First-principles data

r2SCAN predicts that CuAlSnS4 in #63 has a G of 36 GPa and an E-modulus of 94 GPa.
r²SCANh gives double perovskite Na2TiTeO6 a cell volume per atom of 10.8 Å^3/atom.
r²SCAN+D4 predicts that ZnCN2 in I-4m2 has a density of 3.41 g/cm³.
PBE gives Eu3BiN in #221 a ΔH_f of -1.00 eV per atom.
r2SCAN gives Bi2Cd6O9 in #3 a ΔH_f of -1.19 eV per atom.
PBE gives TiNbMoAl in F-43m a ΔH_f of -0.23 eV per atom.
r²SCAN+rVV10 predicts that Cs2SnI3Br3 in #160 has a density of 4.67 g/cm³, a signed distance to the hull of all other phases (positive above) of 13 meV per atom and a cohesive energy of the solid of 2.79 eV per atom.
r2SCAN gives PbHf2O5 in #12 a density of 9.54 g/cm³ and a signed distance to the hull of all other phases (positive above) of 69 meV per atom.
PBEsol gives Mo3O7 in #119 a density of 5.49 g/cm³ and a total DOS at the Fermi energy of 0.36 per eV per atom.
PBE gives PrAsTe in #62 (remark: 4f moments left out) a magnetization M of 0.00 μ_B/atom.
HSE06 gives CsBaAlF6 in #216 a cell volume per atom of 16.8 Å^3/atom.
r2SCAN predicts that Pt2HfGe in #194 has a computed VBM–CBM gap of 0.00 eV.
r2SCAN predicts that PaSi2 in I41/amd (no spin) has a ΔH_f of -0.52 eV per atom.
HSE06 predicts that CsSbBr6 in #15 has a computed VBM–CBM gap of 2.06 eV.
r2SCAN predicts that ScBeGa in #194 has a density of 4.42 g/cm³, a signed distance to the hull of all other phases (positive above) of 21 meV per atom, a cohesive energy of the solid of 4.03 eV per atom and a total DOS at the Fermi energy of 0.52 per eV per atom.
r²SCAN+U gives Ca2VO4 in #64 a computed VBM–CBM gap of 0.92 eV.
r2SCAN predicts that Ag2ZnFe2S5 in #9 has a max. atomic moment of 3.47 μB, a saturation magnetic polarisation J_s of 0.00 T and an energy of the lowest non-ferromagnetic order relative to the ferromagnetic state of -354 meV per magnetic atom.
r²SCAN+rVV10 predicts that Cs3Rb2Br2Cl3 in #139 has a cell volume per atom of 34.1 Å^3/atom.
a learned potential, on a structure that the potential relaxed and DFT didn't predicts that Y2InAs in #194 has a MLIP-relaxed volume (no DFT relaxation) of 26.93 Å^3/atom, a MLFF formation energy E_form of the MLFF-optimised structure without DFT re-optimisation of -1.069 eV per atom and a MLIP energy above competing phases (MLIP-relaxed structure, no DFT relaxation) of 114 meV per atom.
r²SCAN+U gives Ni2FeSbO6 in R3 a cell volume per atom of 10.6 Å^3/atom.
r2SCAN gives Ho5In3 in #127 (remark: 4f moments left out; the magnetic order is undecided) a max. atomic moment of 0.20 μB, a saturation magnetic polarisation J_s of 0.04 T and a magnitude of the spin polarisation of the Fermi-level density of states of 3 %.
HSE06 gives LuZn3GaO6 in #160 a magnetization M of 0.00 μ_B/atom.
r2SCAN predicts that KCu2F6 in I41/amd has a density of 3.63 g/cm³, a cohesive energy of the solid of 3.64 eV per atom and a total DOS at the Fermi energy of 0.141 per eV per atom.
r2SCAN gives monoclinic bismuth oxide (no spin) a density of 9.27 g/cm³ and a cohesive energy of the solid of 3.90 eV per atom. Experimentally, Bi2O3 (P21/c) has a cohesive energy of 3.61 eV per atom (heats of formation). Experimentally, Bi2O3 (α, P21/c) has a density of 9.39 g/cm³.